amorphous InGaZnO$_{4}$ with a low mass density of 5.53 g cm⁻³, Ga atom (bonded to 5 O; 3.53 Å from the defect) at an O vacancy holding one H (charge +1; as H on metal; the missing O was bonded to 1 In and 2 Ga; nearest metals Ga at 1.7 Å, In at 2.2 Å, Ga at 2.5 Å, Zn at 3.0 Å and Ga at 3.5 Å) by DFT (r2SCAN) (remark: not checked against measurements; a learned potential made the glass; without the cell's charged background, about 0.2 eV higher per unit of positive charge; with the core hole its sign may differ) -> initial-state Ga 1s binding-energy shift (relative to its element's mean in the defect-free film) 0.50 eV, initial-state Ga 1s binding-energy shift (relative to the same atom without the defect) 0.07 eV